Simulation summary

2H-SiC (P6$_3$mc, No. 186) (from an initial WZ structure) was studied in DFT (LDA) (remark: doubtful: it includes the strain energy of another functional's geometry), where its energy relative to the P63mc (form 1) structure equals 3.22 meV/atom.